Simulation summary

We ran r2SCAN on SrMgPtSi2 (F222) and found that its density of states within about 0.4 eV of the Fermi level is 0.329 states/eV per atom and its highest zone-centre vibration of the computed cell is 392.1 cm⁻¹.
When trigonal TaTiN₂ (P31m) is calculated with PBEsol, the density of states within about 0.4 eV of the Fermi level is 0.413 states/eV per atom, the shear modulus (Hill average) is 149.1 GPa, the Young's modulus (Hill average) is 380.3 GPa, the elastic constant C11 is 475.6 GPa, the elastic constant C12 is 217.2 GPa and the elastic constant C13 is 137.7 GPa.